Within optB88-vdW//r²SCAN+rVV10, tris(acetylacetonato)ruthenium adsorbed on a full inhibitor layer of acetic acid (bound by AcOH + OH* → C2H3O2* + H2O; 3.4 per nm²), less one molecule per cell, on amorphous SiO2 with 4.1 OH per nm² (1.45 nm² cell) (remark: not checked against measurements; crowded by its periodic images; one patch of a glass that a learned potential made; the slab has a lower form) is found to have a molecular adsorption energy (negative if bound) of -1.61 eV.

H₂ adsorbed on Si-precovered Mo(321) with 16.2 Si atoms per nm² (supercell area of 1.11 nm²) was studied in RPBE//rev-vdW-DF2 (remark: the same calculation in rev-vdW-DF2 missed its lab check on clean surfaces; it may split as it lands; it binds differently on the clean surface), where its adsorption energy relative to that on the clean surface (positive = destabilized) equals 0.31 eV.

Within r²SCAN-D4//PBE0-D3(BJ), the gas-phase reaction Mo(OtBu)6 → Mo(OH)(OtBu)5 + Me2C=CH2 (remark: not checked against measurements) is found to have a ΔH‡ (298 K), one step of 174.8 kJ/mol.

gaseous Fe(allyl)2 (name: bis(allyl)iron) was studied in B2GP-PLYP-D3(BJ)//ωB97X-D3(BJ) (remark: not checked against measurements; a ground state's spin is unsure), where its adiabatic electron affinity equals 0.19 eV.

the gas-phase reaction Ir(iPr-amd)(CO)2 + NH3 → Ir(NH2)(CO)2 + HiPr-amd (iPr-amd: N,N'-diisopropylacetamidinato) was studied in transition-state theory on ωB97M-V//PBE0-D3(BJ) (remark: not checked against measurements; the saddle lies below the separated products; the barrier from the reactants' complex may be much higher), where its common logarithm of the pseudo-unimolecular rate constant in s⁻¹ at 200 °C with the co-reactant at 100 Pa equals -6.0, its common logarithm of the pseudo-unimolecular rate constant in s⁻¹ at 300 °C with the co-reactant at 100 Pa equals -3.4 and its common logarithm of the pseudo-unimolecular rate constant in s⁻¹ at 400 °C with the co-reactant at 100 Pa equals -1.5.

Within r²SCAN+rVV10, a P4mm PbTiO₃(001) ferroelectric capacitor with SrO-terminated SrRuO₃(001) top and bottom electrodes in short circuit (21 cation planes thick, ending in TiO2, cubic perovskite SrRuO3 strained to fit the film, abrupt single-domain model, at the interface that the polarization points toward) (remark: not checked against measurements) is found to have a number of contacts per unit area between film Ti and electrode O atoms of 6.6 per nm², a minimum d(Ti–O) across the interface (film Ti, electrode O) of 1.82 angstrom, an average Ti(film)–O(electrode) bond length of 1.82 angstrom, a number of contacts per unit area between film O and electrode Sr atoms of 26.6 per nm², a minimum d(O–Sr) across the interface (film O, electrode Sr) of 2.93 angstrom and an average O(film)–Sr(electrode) bond length of 2.93 angstrom.

one Pd atom on a free-standing 1H-MoSe₂ sheet with an O impurity on one Se site of the upper surface was studied in HSE06+rVV10 on r²SCAN+rVV10 geometries (remark: the same calculation in r2SCAN+rVV10 missed its lab check), where its binding strength at the deepest site, measured from the isolated atom (positive if bound) equals 2.06 eV, its energy at the top of the pass-through barrier, relative to the atom far from the sheet equals 1.38 eV, its ΔE_min (ref. adatom on pristine sheet) equals 0.01 eV and its relative energy of the pass-through transition state (zero: adatom on pristine sheet) equals 3.45 eV.

Within r²SCAN-D4/SMD//B3LYP-D4, the aqueous cleavage of the Ge-O bond of Ge(OH)3-OSiH3 (a cluster model of SiGe's oxide) by HF2⁻ with NH4⁺ (extra explicit H2O: 3, etchant: 1 mol/L, preassociated, mechanism: associative) (remark: this method missed its lab check; the vibrations don't confirm a saddle) is found to have a ΔG‡ at 25 °C (maximum rise in G from the reactants or any prior minimum) of 24.1 kJ/mol and a log10 of the reaction rate per bond in 1/s from the Eyring equation at 25 °C with the preassociated etchant complex at 1 M of 8.6.

A vacancy on O's site in bixbyite In2O3 (Ia-3) (charge +2, no free-carrier scattering, 1e20 defects/cm³) was studied in HSE06 (partly with r²SCAN force constants) + T-matrix and Boltzmann transport (remark: the same calculation in r2SCAN missed its lab check on dopants that give free carriers; the defect's scattering is probably a little low; the change in the bonds probably reaches beyond the atoms calculated; a lower structure may have been missed; this charge state may not be the stable one), where its defect contribution to the mean phonon scattering rate at 0.5 THz equals 0.041 ns⁻¹, its defect contribution to the mean phonon scattering rate at 1 THz equals 0.68 ns⁻¹, its defect contribution to the mean phonon scattering rate at 1.5 THz equals 3.5 ns⁻¹, its defect contribution to the mean phonon scattering rate at 2 THz equals 12 ns⁻¹, its defect contribution to the mean phonon scattering rate at 3 THz equals 72 ns⁻¹ and its defect contribution to the mean phonon scattering rate at 4 THz equals 67 ns⁻¹.

the gas-phase electron-impact dissociative ionization BrF + e⁻ → Br⁺ + F + 2e⁻ was studied in B2GP-PLYP-D3(BJ)//ωB97X-D3(BJ) (remark: not checked against measurements), where its thermodynamic threshold energy at 0 K equals 14.06 eV.

Mo(CO)₆ on an a-InGaZnO₄ surface with an OH density of 6.9 nm⁻² (molecularly adsorbed at 0.86 per nm²) was studied in r²SCAN+rVV10 (remark: one small patch, and a learned potential made the glass; the surface is metastable, as it has a lower form), where its closest H···O hydrogen-bonding contact, surface O-H as donor equals 2.21 angstrom and its largest adsorption-induced change in Mo-C bond length equals 0.024 angstrom.

Within RPBE//rev-vdW-DF2, the decomposition of adsorbed Ru(CH₃NC(CH₃)NCH₂) to an adsorbed Ru atom and adsorbed CH₃NC(CH₃)NCH₂ on the Al-terminated (100) surface of RuAl is found to have a transition-state energy relative to the adsorbed reactant of 1.35 eV.

Ge on Zn's site in wurtzite ZnO (P63mc) (charge +2, no free-carrier scattering, 1e20 defects/cm³) was studied in PBEsol (partly with r²SCAN force constants) + T-matrix and Boltzmann transport (remark: the same calculation in r2SCAN missed its lab check on dopants that give free carriers), where its mean phonon-defect scattering rate at 1.5 THz (mass perturbation only) equals 0.014 ns⁻¹, its mean phonon-defect scattering rate at 2 THz (mass perturbation only) equals 0.056 ns⁻¹, its mean phonon-defect scattering rate at 3 THz (mass perturbation only) equals 0.75 ns⁻¹ and its mean phonon-defect scattering rate at 4 THz (mass perturbation only) equals 0.85 ns⁻¹.

tetragonal Zr₅Te₄ (zirconium telluride) (I4/m) (r2SCAN-relaxed structure) was studied in LAK, where its average Fermi velocity equals 3.21 ×10⁵ m/s.

The reaction OH(surface) + 1/2 Br2(g) → Br(surface) + 1/2 O2(g) + 1/2 H2(g) on hydroxylated monoclinic ZrO2(-111), with 4.5 bridging OH per nm², after replacing 1.5 OH per nm² by Br (1.33 nm² cell) was studied in RPBE//r²SCAN+rVV10 (remark: not checked against measurements), where its average ΔE of reaction over the coverage range from zero to the present coverage equals 1.30 eV.

tetragonal (P42/nmc) HfO2 with Bi on 6.25% of the cation sites and compensating vacancies on 1.56% of the O sites (stress-free, one quasi-random Hf30Bi2O63 cell) was studied in r²SCAN+rVV10 (remark: the tetragonal cell is distorted, and is tetragonal only on average), where its average QTAIM atomic charge of Bi equals 2.01 e, its average QTAIM atomic charge of Hf equals 2.73 e and its average QTAIM atomic charge of O equals -1.36 e.

The C–vacancy complex in cubic Ta (tantalum) (Im-3m) was studied in PBEsol on rescaled r²SCAN geometries (remark: not checked against measurements), where its log10 of the vacancy-to-host-atom ratio at which half of the carbon is trapped at 100 °C equals -7.3, its log10 of the vacancy-to-host-atom ratio at which half of the carbon is trapped at 400 °C equals -4.5 and its log10 of the vacancy-to-host-atom ratio at which half of the carbon is trapped at 800 °C equals -3.1.

V_O near the interfaces of a HfO₂/SiO₂ bilayer on Si(001) (0.9 Å into the amorphous SiO2 from interface 4, the lower (001) face of Si against SiO2, at a site bonded to 2 Si, Fermi level at the VBM of Si, against O2 molecules) was studied in HSE (remark: one site in one model; not checked against measurements), where its E^f (q = +1) equals 6.12 eV and its E^f (q = 0) equals 5.24 eV.

gaseous ZrBr4 was studied in PBE0-D3(BJ), where its dipole moment μ equals 0.00 D, its highest occupied molecular orbital energy equals -8.85 eV, its calculated ΔE_HOMO-LUMO equals 6.05 eV, its zero-point correction equals 9.1 kJ/mol and its standard molar entropy S°_m(298 K) equals 397 J/(mol K).

A Co atom occupying a Si lattice site (CoSi) in zinc blende SiGe (chemically ordered alloy, total spin moment of 2 μ_B in the -1 charge state and 3 μ_B in the -2 charge state) was studied in HISS (remark: such values missed their lab check), where its lattice relaxation energy in charge state -1, starting from the relaxed structure of charge state -2 equals 0.11 eV, its Huang–Rhys factor in charge state -1, starting from the geometry of charge state -2 equals 5.7, its effective phonon energy ħΩ in charge state -1, along the -1/-2 configuration coordinate equals 20 meV, its lattice relaxation energy in charge state -2, starting from the relaxed structure of charge state -1 equals 0.13 eV, its Huang–Rhys factor in charge state -2, starting from the geometry of charge state -1 equals 6.1 and its effective phonon energy ħΩ in charge state -2, along the -1/-2 configuration coordinate equals 21 meV.

Hf solute at the Σ5(310)[001] STGB in fcc Cu (one impurity atom per 0.81 nm²) was studied in RPBE (remark: only its sign in r2SCAN was checked against measurements), where its ΔW_sep per solute atom (Rice-Wang), as-cleaved solute site, negative for embrittlement equals 1.55 eV.

interstitial S inside the layer in free-standing monolayer MoSSe (Janus 2H) was studied in r²SCAN+rVV10 + SOC (remark: the same atoms are lower as another defect; such values missed their lab check), where its (+1/+2) level relative to the valence band maximum equals -0.43 eV, its (+1/+2) level's depth below the conduction band minimum equals 2.03 eV, its vacuum-aligned ε(+2/+1) equals -6.25 eV, its (0/+1) level relative to the valence band maximum equals 0.28 eV, its (0/+1) level's depth below the conduction band minimum equals 1.32 eV and its vacuum-aligned ε(+1/0) equals -5.54 eV.

Within r²SCAN ΔSCF on r²SCAN+rVV10 geometries, a C atom (in C4H13N2Si; bonded to 3 H and N; one of 4 alike) of the adsorbed product of the step O-H* + SiH(NMe2)3 → O-SiH(NMe2)2* + HNMe2 on hydroxylated α-Al2O3(0001), with 15.3 bridging OH per nm² (coverage 0.73 per nm²) (remark: not checked against measurements; the product may have lower forms) is found to have a shift in carbon 1s binding energy from that of carbon bonded to 3 H and N in tris(dimethylamino)silane vapour of -0.80 eV, an initial-state C 1s CLS (ref.: C bonded to 3 H and N in gas-phase TDMAS, SiH(NMe2)3) of -0.04 eV and a final-state (screening) part of the C 1s shift (relative to C bonded to 3 H and N in gaseous SiH(NMe2)3) of -0.76 eV.

the reaction Rh(EtCp)(cod)(g) + 15 O2(g) → Rh(s) + 15 CO2(g) + 21/2 H2(g) (cod: 1,5-cyclooctadiene) was studied in CCSD(T) with measured sublimation enthalpies, where its reaction enthalpy at 298 K equals -62.88 eV.

The reaction [C4H12NSi]* + HfCp(NMe2)3 → NMe2* + [C4H12NSi]Hf(C5H5)(NMe2)2* (HfCp(NMe2)3 = (cyclopentadienyl)tris(dimethylamido)hafnium) at a full inhibitor layer of bis(dimethylamino)dimethylsilane (bound by SiMe2(NMe2)2 → SiC4H12N* + C2H6N*; 1.3 per nm²) on bare W(110) slab (surface cell area 1.48 nm²) was studied in r²SCAN+rVV10 (remark: not checked against measurements; from a constrained structure, not a true saddle), where its E_TS relative to the separated reactants equals 3.18 eV and its activation barrier from the adsorbed state equals 3.94 eV.

Within one-shot HSE06 on r²SCAN+rVV10 orbitals and geometries, a slab model of the orthorhombic Pca21 ZrO₂ (001) surface (free-standing, 6 cation layers) (c as the polar axis, 1×2 supercell of area 53 Å², positive and negative faces capped with 2 OH⁻ and 2 H⁺ respectively, 1 Zr replaced by Si in the cation layer nearest the negative face) (remark: not checked against measurements; sensitive to the arrangement of H; the k-mesh can miss a band edge) is found to have an ionization potential of the positively poled surface of 7.53 eV, an E_vac − E_VBM at the negative polar surface of 7.58 eV, an EA (positive polar face) of 2.22 eV, an electron affinity of the negative polar surface of 2.27 eV and a calculated band gap (counting any surface states) of 5.31 eV.

Within PBEsol on r²SCAN+rVV10 geometries, the layered Ruddlesden-Popper perovskite Ba₄Sn₃O₁₀ (I4/mmm, fully optimized at zero pressure, axes referred to the Ruddlesden-Popper aristotype, a ≤ b) (remark: this method missed its lab check) is found to have an ion-clamped dielectric constant in the a direction of 4.66, a relative permittivity at optical frequencies for E ∥ b of 4.66 and an ε_∞ (E ∥ c) of 4.69.

Within PBEsol at r²SCAN's lattice, the In–H complex (In_{Ga}–Hᵢ) in beta-gallium(III) oxide (C2/m) (charge +1, at a 6-fold site of Ga, C1 symmetry, local vibrational mode: the 2nd highest of 3, a bend or wag of H across its bond to O) is found to have a harmonic frequency calculated in the 80-atom host supercell with one k-point of 1247 1/cm.

the gas-phase reaction TaO(OiPr)3 → TaO(OH)(OiPr)2 + propene was studied in PBE0-D3(BJ) (remark: not checked against measurements), where its ΔH‡ (298 K), one step equals 234.2 kJ/mol and its entropy of activation at 298 K and 1 bar (one step) equals 26 J/(mol K).

An O atom (bonded to 3 In; 3.25 Å from the defect) at an O vacancy (charge 0; the missing O was bonded to 2 In and 1 Ga; nearest metals Ga at 1.8 Å, In at 2.1 Å, In at 2.6 Å, In at 3.1 Å and In at 3.2 Å) in amorphous In-Ga-Zn oxide (In:Ga:Zn = 10:1:1) was studied in HSE06 on r²SCAN geometries (remark: such values missed their lab check; a learned potential made the glass; it may ionize in a larger cell), where its C_Q(¹⁷O) equals 3.85 MHz.

Within RPBE//rev-vdW-DF2, the reaction Ir(cyclo[C(CHCH3)CHCHCHCH])(chd)* → Ir(chd)* + cyclo[C(CHCH3)CHCHCHCH]* on Ir(211) (chd: 1,3-cyclohexadiene) (remark: an earlier saddle may be higher; no saddle, and the path may rise further) is found to have a maximum energy along the proposed reaction path, relative to the adsorbed reactant of 0.28 eV.

Within r²SCAN, an O atom (bonded to 2 In and 1 Ga; 2.56 Å from the defect) at an O vacancy holding two H (charge +2; as one H on metal and a hydroxyl; the missing O was bonded to 1 In and 2 Ga; nearest metals Ga at 2.0 Å, In at 2.0 Å, Ga at 2.5 Å, Zn at 3.5 Å and Ga at 3.5 Å) in amorphous In-Ga-Zn oxide (In:Ga:Zn = 2:3:1) (remark: not checked against measurements; a learned potential made the glass; without the cell's charged background, about 0.2 eV higher per unit of positive charge; with the core hole its sign may differ) is found to have an initial-state ΔBE(O 1s) vs. the O mean in the defect-free film of -0.46 eV and an initial-state ΔBE(O 1s) vs. the same atom without the defect of 0.22 eV.